formula; symmetry; case; method; result
SnGe2Se3; P-3m1; under biaxial strain of +1% in the (0001) plane, other dimensions fixed; MACE-MPA-0 (machine-learned potential); "energy relative to the unstrained cell 1.798 meV/atom; mean in-plane stress, positive in tension 1.167 GPa"
TiGeN2O; Cm; shear strain of +1.5% between the [001] and [010] directions; PET-MAD-S 1.6 (machine-learned potential); "energy relative to the unstrained cell 0.276 meV/atom; shear stress 0.432 GPa"
CdZn2O3; Cm; shear strain of +0.75% between the [100] and [010] directions; GGA-PBEsol; "energy relative to the unstrained cell 0.060 meV/atom; shear stress 0.200 GPa"
Ba2ZrTiO6; Fm-3m; ε_biax = +4.5% in the (001) plane; rigid-ion Morse (force field); "energy relative to the unstrained cell 40.05 meV/atom; mean in-plane stress, positive in tension 9.524 GPa"
Mo3WS8; Imm2; under biaxial strain of +1.5% in the (010) plane, other dimensions fixed; PET-OMAD-S+D3(BJ) (machine-learned potential); "energy relative to the unstrained cell 6.992 meV/atom; mean in-plane stress, positive in tension 4.432 GPa"
MgZnO2; P3m1; +1.5% biaxial strain in the (0001) plane; GGA-PBE; "energy relative to the unstrained cell 3.339 meV/atom; mean in-plane stress, positive in tension 2.827 GPa"
Bi2Se; P-3m1; under biaxial strain of +3% in the (10-10) plane, other dimensions fixed; PET-MAD-S 1.6 (machine-learned potential); "energy relative to the unstrained cell 13.09 meV/atom; mean in-plane stress, positive in tension 2.045 GPa"
GeSi3O8; P2/m; ε_biax = +3% in the (001) plane; SevenNet-l3i5 (machine-learned potential); "energy relative to the unstrained cell 23.45 meV/atom; mean in-plane stress, positive in tension 14.80 GPa"
K2TaNbO6; R3m; ε_biax = +3% in the (0001) plane; PW91; "energy relative to the unstrained cell 19.35 meV/atom; mean in-plane stress, positive in tension 7.378 GPa"
NbTi3O8; P2/m; +2% biaxial strain in the (010) plane, other dimensions held; vdW-DF-cx; "energy relative to the unstrained cell 12.76 meV/atom; mean in-plane stress, positive in tension 8.815 GPa"
Y2C2IBr; -; sheet, uniaxial strain εyy = +3%, y in-plane and ⊥ shortest lattice vector; GGA-PBE; "energy relative to the unstrained cell 3.504 meV/atom; uniaxial stress, positive in tension 1.833 N/m"
Sb2SeTe2; -; sheet, in-plane strain: +2.25%, biaxial; GGA-PBEsol; "energy relative to the unstrained cell 7.251 meV/atom; mean in-plane stress, positive in tension 1.691 N/m; hole mass (harmonic mean over directions) 0.691 m_e"
SrCaNi5Zn5; Cmm2; uniaxial [100] strain of +3%, laterally clamped; MACE-MPA-0 (machine-learned potential); "energy relative to the unstrained cell 4.776 meV/atom; uniaxial stress, positive in tension 3.039 GPa"
orthorhombic-I hafnium dioxide; Pbca; ε_biax = +0.8% in the (100) plane; GGA-PBEsol; "energy relative to the unstrained cell 1.229 meV/atom; mean in-plane stress, positive in tension 2.506 GPa"
ZrSnO4; P-3m1; ε_biax = -1.5% in the (0001) plane; PBE+D3(BJ); "energy relative to the unstrained cell 8.264 meV/atom; mean in-plane stress, positive in tension -6.216 GPa"
GaSe (gallium monoselenide); -; sheet, in-plane strain: -0.8%, biaxial; GGA-PBE; "energy relative to the unstrained cell 1.115 meV/atom; mean in-plane stress, positive in tension -0.721 N/m"
KAs4O6I; P6/mmm; under biaxial strain of +1.5% in the (0001) plane, other dimensions fixed; PET-OMat-S (machine-learned potential); "energy relative to the unstrained cell 4.496 meV/atom; mean in-plane stress, positive in tension 2.319 GPa"
CoAg2Cu; Pmm2; -3% biaxial strain in the (001) plane; EAM (force field); "energy relative to the unstrained cell 12.95 meV/atom; mean in-plane stress, positive in tension -4.760 GPa"
CoPtCu; P3m1; ε_biax = +1.5% in the (0001) plane; PET-OMat-S (machine-learned potential); "energy relative to the unstrained cell 6.708 meV/atom; mean in-plane stress, positive in tension 5.258 GPa"
TiGe2O6; C2; +3% uniaxial strain along [001]; GGA-PBEsol; "energy relative to the unstrained cell 1.821 meV/atom; uniaxial stress, positive in tension 1.533 GPa"
YbScSi2; Amm2; ε_biax = +0.75% in the (100) plane; MACE-MPA-0 (machine-learned potential); "energy relative to the unstrained cell 1.008 meV/atom; mean in-plane stress, positive in tension 1.050 GPa"
SnSi4C5; P3m1; ε_biax = -0.8% in the (0001) plane; GFN1-xTB (tight binding); "energy relative to the unstrained cell 2.340 meV/atom; mean in-plane stress, positive in tension -4.080 GPa"
Ti2Pt2GeSi; R3m; ε_biax = -0.8% in the (0001) plane; MACE-MPA-0 (machine-learned potential); "energy relative to the unstrained cell 1.845 meV/atom; mean in-plane stress, positive in tension -2.104 GPa"
ThCoGa4; Cmcm; -1.5% uniaxial strain along [001]; r²SCAN; "energy relative to the unstrained cell 1.492 meV/atom; uniaxial stress, positive in tension -1.887 GPa"